Simulation summary

Formula; Symmetry; Method; Net moment [μB/atom]
HgNi2P2O8; Fddd, no. 70; PBE+U; 0.00
LiMnZr2F11; C2/m; PBE+U; 0.33